| formula | space group | system | functional | remark | result |
|---|---|---|---|---|---|
| Ti₃Co₃Ge₂Si | P-6 | biaxially strained by +2% in the (0001) plane | PBEsol | - | unit cell dimension a 6.154 Å; c 3.647 Å; theoretical density 6.855 g/cm³; average nearest-neighbor distance 2.415 Å; shortest Ti–neighbor distance in the first coordination shell 2.558 Å; maximum first-shell bond length around titanium 2.695 Å |
| ReSTe | F-43m | - | HSE06 | - | theoretical direct gap E_g,dir 1.145 eV |
| Pd4Al3Ge | R3 | - | r²SCAN | - | density of states N(E) averaged over approximately E_F ± 0.2 eV 0.198 states/eV per atom |
| ZrGeSi₂O₈ | P3 | at 4 GPa | r²SCAN | - | unit cell dimension a 4.995 Å; c 9.258 Å; theoretical density 2.889 g/cm³; average nearest-neighbor distance 1.645 Å; shortest Zr–neighbor distance in the first coordination shell 1.945 Å; maximum first-shell bond length around zirconium 1.945 Å |
| HfZrTi₂S₈ | Pmm2 | - | MACE-MPA-0+D3(BJ) (machine-learned potential) | - | formation energy per atom -1.4 eV/atom |
| HfSnSe2S2 | - | sheet, -0.8% uniaxial strain in its plane, at right angles to a shortest lattice vector | PET-OMat-S+D3(BJ) (machine-learned potential) | - | energy relative to the unstrained structure 0.440 meV per atom; in-plane uniaxial stress (+ tensile, − compressive) -0.444 N/m |
| Li₂TaNbO₆ | R3 | under uniaxial strain of +2% in the [0001] direction | PBEsol | - | volume per atom 11 Å³/atom |
| Fe₂PtNi | P2/m | ε = +3% along [010], all other strain components zero | PBE | - | density of states N(E) averaged over approximately E_F ± 0.2 eV 0.972 states/eV per atom; degree of spin polarisation around E_F -63.74 %; maximum site-projected spin moment 2.880 μB; energy relative to the unstrained structure 9.878 meV per atom; σ (uniaxial, tension positive) 7.617 GPa |
| AgNa₇O₄ | R-3m | - | HSE06+D3(BJ) | - | theoretical direct gap E_g,dir 2.237 eV |
| CaZn3O4 | C2/m | - | SevenNet-l3i5 (machine-learned potential) | - | B_0 89 GPa |
| TiMoCo₄ | F-43m | - | SevenNet-l3i5 (machine-learned potential) | - | polycrystalline shear modulus in the Voigt-Reuss-Hill approximation 92.46 GPa; E_Hill 246.9 GPa; stiffness matrix element C11 339.8 GPa; stiffness matrix element C12 204.1 GPa; stiffness matrix element C44 113.8 GPa; isotropic Poisson ratio (VRH) 0.335 |
| Sr₂CaTi₃O₉ | Cmmm | under uniaxial strain of +1% in the [010] direction | MACE-MPA-0 (machine-learned potential) | - | volume per atom 12 Å³/atom |
| MgCd2ZnO4 | P3m1 | - | PBE | - | volume per atom 15 Å³/atom |
| TiVCu₂ | Pmm2 | - | r²SCAN | - | density of states N(E) averaged over approximately E_F ± 0.2 eV 0.763 states/eV per atom; avg. Fermi velocity v_F 3.364 10⁵ m/s |
| MgInB₂C₂ | Pmm2 | - | rSCAN | doubtful: it includes the strain energy of another functional's geometry | formation energy per atom 0.3 eV/atom |
| CoAlNi₂ | R3m | - | PET-OMat-S (machine-learned potential) | - | min. optical phonon freq. at Γ (imag. as negative) 104.0 1/cm |
| WMo₃S₄Se₄ | P3m1 | under uniaxial strain of +1.5% in the [11-20] direction | GFN1-xTB (tight binding) | doubtful: it relaxed to a cell whose proportions differ from the given one's by over 8% | theoretical bandgap 0.3 eV |
| SnS | - | sheet | PBE | - | valence band maximum below the vacuum level 4.6 eV |
| PtO2 | - | sheet | PW91 | - | valence band maximum below the vacuum level 7.2 eV |
| Cd2SeTe | R3m | - | PBE+D3 | - | volume per atom 32 Å³/atom |
| Ga₄PAs₂Sb | R3m | - | SevenNet-l3i5 (machine-learned potential) | - | B_0 60 GPa |
| Ba₂TiPbO₆ | Amm2 | biaxially strained by +1.2% in the (100) plane | SevenNet-l3i5 (machine-learned potential) | - | energy relative to the unstrained structure 1.780 meV per atom; average in-plane normal stress (+ tensile, − compressive) 1.510 GPa |
| Ba₃Zr₂SnO₉ | P4/mmm | - | rigid-ion Morse (force field) | - | B_0 171 GPa |
| CdMnTe2 | Cm | +1.5% shear strain between [100] and [010] | PBEsol | - | net magnetic moment μ 0.0 μB/atom |